Within binary-encounter-Bethe (BEB) theory on Hartree-Fock orbitals with an ωB97M-V threshold, gaseous BiF (name: bismuth monofluoride) (remark: not checked against measurements) is found to have a maximum total electron-impact ionization cross section of 5.55 Å² and an energy of the electron-impact ionisation cross-section maximum of 64 eV.
brookite TiO$_{2}$ with 6 Ti replaced by Zr in a cell of 8 formula units (one quasi-random cell, stress-free, space group Pc) was studied in r2SCAN+rVV10 (remark: not checked against measurements; the brookite cell is probably only metastable; the brookite cell's phonons weren't tested), where its average Zr bond length equals 2.089 Å, its effective number of neighbours coordinating zirconium equals 5.9, its average Ti bond length equals 1.963 Å and its effective number of neighbours coordinating titanium equals 5.7.
Within r²SCAN, a substrate-free layer, 5.07 nm thick, parallel to the (111) plane of Al (space group Fm$\bar{3}$m) (thickness of 22 atomic planes) is found to have a geometry-optimised interlayer separation (layers 1 and 2 from the top) of 2.326 Å, a geometry-optimised interlayer separation (layers 2 and 3 from the top) of 2.309 Å and a geometry-optimised interlayer separation (layers 3 and 4 from the top) of 2.322 Å.
Within r²SCAN, a Ga atom (bonded to 5 O; 3.41 Å from the defect) at interstitial H (charge -1; as H on metal; nearest metals In at 1.7 Å, In at 2.1 Å, Zn at 2.5 Å, In at 3.2 Å and In at 3.4 Å) in amorphous In-Ga-Zn-O (In:Ga:Zn = 2:1:1) (remark: such values missed their lab check; a learned potential made the glass; usually not the lowest form at this charge; includes a lasting rearrangement of the glass) is found to have a ⁷¹Ga quadrupole coupling C_Q (eQV_zz/h) of -13.9 MHz and a quadrupole asymmetry parameter η of 0.32.
Within r2SCAN+rVV10, an adsorbed manganese cluster of 4 atoms on single-layer WS$_{2}$ (unreacted with the surface) (remark: this method missed its lab check) is found to have an energy of the heaped or upright form less the flat-lying form of -0.30 eV.
Within scalar-relativistic LDA, the isolated neutral Tc–Pt diatomic system (lowest state found, E(AB) − E(A) − E(B)) (remark: not checked against measurements) is found to have a pair potential V(r) at r = 0.9 Å of 404.5 eV and a pair potential V(r) at r = 1 Å of 242.5 eV.
Within B2GP-PLYP-D3(BJ)//ωB97X-D3(BJ), dissociative electron attachment to gas-phase CrOBr$_{2}$ yielding CrOBr⁻ + Br (remark: not checked against measurements; spin-contaminated) is found to have a thermodynamic threshold (T = 0 K) of 1.25 eV.
Within r2SCAN-D4//ωB97X-D3(BJ), the Cl⁻ + CF$_{2}$Cl⁺ ion-pair channel of gas-phase CF$_{2}$Cl$_{2}$ under electron impact (remark: not checked against measurements) is found to have a thermodynamic threshold (T = 0 K) of 8.31 eV.
Within PBE0-D3(BJ), gaseous BiH2Cl is found to have a μ of 3.27 D, a HOMO energy level of -7.85 eV, a computed HOMO–LUMO gap of 5.92 eV, a vibrational zero-point energy of 35.1 kJ/mol, a S°_298 of 288 J/(mol K) and a harmonic frequency of the strongest IR band of 1824 cm⁻¹.
Within GGA-PBEsol, ZrO$_{2}$, antipolar o-phase (Pbca), Sn on 3.12% of cation sites, 1.56% of O sites vacant and uncompensated (stress-free, Zr$_{31}$SnO$_{63}$ SQS supercell, one configuration) (remark: not checked against measurements) is found to have a computed bandgap energy (counting any defect levels) of 2.5 eV.
Within ωB97X-D3(BJ), gaseous SiMe(OEt)⁻ (doublet, anion of: ethoxo(methyl)silicon) (remark: more diffuse functions might bind the anion more; the ion is at best metastable) is found to have a charge on the Si atom from Hirshfeld population analysis (HPA) of -0.34 e, a Hirshfeld charge of the methyl ligand of -0.29 e, a Hirshfeld group charge q(OEt) of -0.38 e, a Hirshfeld N$_{α}$ − N$_{β}$ for the Si atom of 0.79, a Hirshfeld spin population on the methyl ligand of 0.10 and a Hirshfeld spin population on the ethoxy ligand of 0.11.
Within r²SCAN, a substrate-free layer, 0.57 nm thick, parallel to the (110) plane of Al$_{2}$Cu (space group I4/mcm) (5 atomic planes, both surfaces truncated at the Al plane 1.35 Å above the next Al plane, ordered array of 4.9 O adatoms per nm² on the upper surface) (remark: not checked against measurements) is found to have an adsorption energy per O atom relative to ½ O$_{2}$ (negative = bound, no ZPE) of -4.28 eV.
Within r2SCAN+rVV10, an Mo cluster (n = 4) deposited on α-cristobalite SiO$_{2}$(101) with 4.9 Q³ (single) silanols per nm² (unreacted with the surface) (remark: this method missed its lab check; may include a change of the surface itself; rests on an intact structure that is metastable against reacting with the surface; the flat form isn't level) is found to have an energy of the heaped or upright form less the flat-lying form of 0.48 eV.
the AlH(N,N′-dimethylacetamidinato) adsorbate on Al/Rh-terminated RhAl(110) (Me-amd: N,N'-dimethylacetamidinate) was studied in r2SCAN+rVV10//rev-vdW-DF2 (remark: the same calculation in rev-vdW-DF2 missed its lab check), where its formation energy referenced to solid Al and gas-phase CH$_{4}$, NH$_{3}$ and H$_{2}$ equals 1.43 eV.
A defect pair of interstitial O and a H interstitial defect in ZnGaInO$_{4}$ (space group P2/m) (Ga and Zn ordered in rows, charge +1, on the O site with 1 Ga at 1.94 Å and 3 In at 2.21 to 2.23 Å, atom: O with 1 H at 0.99 Å, 2 Ga at 2.00 to 2.02 Å, 1 Zn at 2.16 Å and 1 O at 2.57 Å, 1.0 Å from the defect) was studied in r2SCAN ΔSCF (remark: such values missed their lab check), where its ΔE$_{B}$(O 1s) relative to the same site in the perfect lattice equals 2.27 eV, its O 1s BE shift referenced to the mean over O sites in the pristine host equals 2.53 eV, its O 1s BE shift due to initial-state effects, relative to the same lattice site in the pristine bulk equals 1.80 eV and its ΔE$_{B}$(O 1s) due to final-state effects (vs. the same site in the pristine host) equals 0.47 eV.
Within rev-vdW-DF2, adsorbed AlH(CH$_{3}$)$_{2}$F on Al-terminated Al$_{3}$Ta(110) (remark: this method missed its lab check) is found to have a formation energy referenced to solid Al and gas-phase CH$_{4}$, HF and H$_{2}$ of -1.82 eV.
An ordered monolayer of the phosphonic acid C10H6F17O3P (R-PO(OH)2 → RPO3H* + ½ H2, R = 1H,1H,2H,2H-perfluorodecyl) on (100) face of bare copper (3.16 molecules per square nanometre, with 1 in the computational cell) was studied in rev-vdW-DF2 (remark: not checked against measurements), where its monolayer formation energy per molecule from the uncoated substrate and the vapor (negative values favorable) equals -2.07 eV, its grafting energy per unit area from the vapour onto the ungrafted surface (negative = favourable) equals -6.5 eV/nm² and its substrate workfunction (WF) before SAM deposition equals 4.81 eV.
Within r2SCAN+rVV10//rev-vdW-DF2, the reaction Mo(acac)* + O* → Mo* + CH3C(O)2CHC(CH3)O* on Mo(321) (acac: acetylacetonate) (remark: the same calculation in rev-vdW-DF2 missed its lab check; the barrier may be too low, as DFT didn't follow the whole path) is found to have an E$_{act}$ vs. separately adsorbed reactants of 2.99 eV.
Within r²SCAN, the P63mc phase of ZnO incorporating 1.2×10²¹ Zr atoms per cm³ in place of 2.78% of its Zn atoms (periodic charge-neutral doping, pristine r2SCAN lattice constants, SOC not included) (remark: not checked against measurements) is found to have a number of free electrons per dopant atom of 2.
GaN (wurtzite, P6_3mc) ((0001)-oriented film at +1% biaxial strain, lowest unconstrained polarization-switching path found for 48 formula units) was studied in GGA-PBEsol (remark: not checked against measurements), where its polarisation switching barrier equals 113.9 meV per formula unit.
An In atom (bonded to 4 O; to 5 O without the defect; 2.64 Å from the defect) at an O vacancy holding one H (charge +1; as H on metal; the missing O was bonded to 3 In and 1 Zn; nearest metals Zn at 1.8 Å, In at 2.1 Å, In at 2.3 Å, In at 2.6 Å and In at 3.4 Å) in amorphous In-Zn mixed oxide with a molar In-to-Zn ratio of 2:1 was studied in r²SCAN (remark: not checked against measurements; a learned potential made the glass; without the cell's charged background, about 0.2 eV higher per unit of positive charge; with the core hole its sign may differ), where its In 1s binding energy shift in the initial-state approximation, relative to the In mean in the pristine film equals 0.38 eV and its initial-state ΔBE(In 1s) vs. the same atom without the defect equals 0.50 eV.
I-doped β-Ga$_{2}$O$_{3}$ (C2/m, 2.78% of O sites substituted, 1.6×10²¹ cm⁻³) (periodic array of neutral dopants, site beside 3 Ga (1 of them tetrahedral), at the undoped r2SCAN lattice, no spin-orbit coupling) was studied in HSE06 on r2SCAN geometries (remark: not checked against measurements; forms that distort the whole host were lower), where its computed mean energy of the I p level in the gap (above the valence band edge) equals 0.90 eV, its computed bottom of the I p level in the gap (above the valence band edge) equals 0.62 eV, its computed top of the I p level in the gap (above the valence band edge) equals 1.14 eV, its in-gap I p-level filling equals 100 % and its share on I of the I p level in the gap equals 43 %.
Within scalar-relativistic r2SCAN, the isolated neutral S–W diatomic system (lowest electronic state found, interaction energy divided by the bare nuclear Coulomb repulsion) (remark: not checked against measurements; lacks spin-orbit coupling, which matters here) is found to have a Coulomb screening factor for atoms 1.5 Å apart of 0.000737, a Coulomb screening factor for atoms 1.6 Å apart of 0.000262, a Coulomb screening factor for atoms 1.8 Å apart of -0.000298 and a Coulomb screening factor for atoms 2 Å apart of -0.000526.
Within HSE06 on r2SCAN geometries, an O atom (bonded to 3 In and 1 Zn; 3.56 Å from the defect) at interstitial H (charge -1; as a hydroxyl; nearest metals In at 2.6 Å, In at 2.6 Å, Ga at 2.7 Å, Zn at 2.8 Å and In at 3.1 Å) in amorphous In-Ga-Zn-O (In:Ga:Zn = 3:1:2) (remark: such values missed their lab check; a learned potential made the glass; it may ionize in a larger cell; metals trap two of the electrons, and in HSE06 such forms are almost never as stable as charge +1) is found to have a nuclear quadrupole coupling constant C_Q of ¹⁷O of 2.40 MHz.